Calculated properties

formula	space group	system	functional	remark	result
orthorhombic Ni-Co-Ag-In compound Ni₂CoAgIn₂	#38	at the lattice parameters of Ni₂AuAgIn₂	DFT-r2SCAN	doubtful	electronic density of states near the Fermi level (within about 0.2 eV) 0.809 states/eV per atom; degree of spin polarisation around EF -44.61 %
trigonal Ta-Re compound Ta₂Re₇	#164	-	DFT-PBEsol	-	electronic density of states near the Fermi level (within about 0.2 eV) 0.762 states/eV per atom; Hill-averaged shear modulus GH 137.5 GPa; VRH Young's modulus 363.3 GPa; c11 535.3 GPa; c12 251.6 GPa; c13 238.0 GPa
trigonal Pd₃SSe₄W	#156	-	rev-vdW-DF2	-	electronic density of states near the Fermi level (within about 0.2 eV) 0.579 states/eV per atom
NbVI6	P-31m	-1.5% uniaxial strain along [11-20]	rev-vdW-DF2	doubtful: the cell isn't fully relaxed	electronic density of states near the Fermi level (within about 0.2 eV) 0.660 states/eV per atom; degree of spin polarisation around EF 71.19 %; maximum local spin moment 2.119 μ_B; strain energy -3.684 meV/atom; uniaxial stress (+ tensile, − compressive) -0.225 GPa
SrWF6	Fm-3m	-	MS-B86bl	-	electronic density of states near the Fermi level (within about 0.2 eV) 1.984 states/eV per atom
orthorhombic Hf-Nb-Pt compound Hf₃Nb₃Pt₂	#25	-4.5% strain applied along the [010] axis	AM05	-	electronic density of states near the Fermi level (within about 0.2 eV) 0.645 states/eV per atom
monoclinic Mn-Pd-Ni compound Mn₂Pd₃Ni	#12	-2.4% strain applied along the [010] axis	AM05	-	electronic density of states near the Fermi level (within about 0.2 eV) 0.692 states/eV per atom; degree of spin polarisation around EF -29.92 %; maximum local spin moment 3.920 μ_B
orthorhombic Mg₃In₂Ge₃ (magnesium indium germanide)	#71	at the lattice parameters of Mg₃In₂Sn₃	WC	doubtful: a control may not isolate what it is meant to, or may not be quite as described	electronic density of states near the Fermi level (within about 0.2 eV) 0.499 states/eV per atom
trigonal Pt₂Pd₃Si₄ (platinum palladium silicide)	#156	10 GPa	DFT-PBEsol	-	electronic density of states near the Fermi level (within about 0.2 eV) 0.341 states/eV per atom
BaMg2La	Fm-3m	on the lattice of CaMg2La	DFT-HSE06	-	electronic density of states near the Fermi level (within about 0.2 eV) 0.706 states/eV per atom; average Fermi velocity 4.872 10⁵ m/s
VNi5	F-43m	on the lattice of TaNi5	DFT-PBEsol	-	electronic density of states near the Fermi level (within about 0.2 eV) 0.886 states/eV per atom
tetragonal Rh-Pt-Cu compound RhPt₅Cu₄	#123	-	HISS	-	electronic density of states near the Fermi level (within about 0.2 eV) 0.417 states/eV per atom
Cu5Hg	Cmmm	-	mBEEF	-	electronic density of states near the Fermi level (within about 0.2 eV) 0.279 states/eV per atom
cubic Pt-Zn compound PtZn₇	#225	-	PBEsol+SOC	-	electronic density of states near the Fermi level (within about 0.2 eV) 0.242 states/eV per atom
monoclinic AsSe₄Ti	#10	-	rVV10	-	electronic density of states near the Fermi level (within about 0.2 eV) 0.456 states/eV per atom
trigonal RuTi₂O₆ (ruthenium titanium oxide)	#149	+1.5% (0001) biaxial strain	BLYP	-	electronic density of states near the Fermi level (within about 0.2 eV) 0.390 states/eV per atom; degree of spin polarisation around EF -65.04 %; maximum local spin moment 1.184 μ_B
LaCo2B2	I4/mmm	-	DFT (LDA)	-	electronic density of states near the Fermi level (within about 0.2 eV) 0.431 states/eV per atom
Cu3PtZn	C2/c	-	DFT-HSE06	-	electronic density of states near the Fermi level (within about 0.2 eV) 0.238 states/eV per atom
tetragonal Hf-Ti-Nb-Sn compound HfTiNbSn	#99	+1.6% biaxial strain parallel to (001), zero out-of-plane strain	DFT-PBEsol	-	electronic density of states near the Fermi level (within about 0.2 eV) 0.730 states/eV per atom; average Fermi velocity 3.538 10⁵ m/s; strain energy 7.875 meV/atom; avg. in-plane stress (+ = tension) 4.400 GPa
monoclinic Ca₂NiN₂ (calcium nickel nitride)	#12	+0.5% strain applied along the [010] axis	DFT-r2SCAN	-	electronic density of states near the Fermi level (within about 0.2 eV) 0.245 states/eV per atom
rhombohedral Hf₂In₂C (hafnium indium carbide)	#166	-	DFT-PBEsol	-	electronic density of states near the Fermi level (within about 0.2 eV) 0.380 states/eV per atom
cubic Hf-Cu-Zn compound HfCu₄Zn	#216	-0.5% strain applied along the [110] axis	DFT-r2SCAN	-	electronic density of states near the Fermi level (within about 0.2 eV) 0.170 states/eV per atom; strain energy 0.223 meV/atom; uniaxial stress (+ tensile, − compressive) -0.975 GPa
BaSrTiRuO6	F-43m	+3% uniaxial strain along [111]	DFT-r2SCAN	-	electronic density of states near the Fermi level (within about 0.2 eV) 0.220 states/eV per atom; degree of spin polarisation around EF -100 %; maximum local spin moment 1.254 μ_B; strain energy 8.745 meV/atom; uniaxial stress (+ tensile, − compressive) 7.503 GPa
monoclinic Ti-Nb-Ni-Al compound TiNbNiAl₅	#3	-	DFT-r2SCAN	-	electronic density of states near the Fermi level (within about 0.2 eV) 0.648 states/eV per atom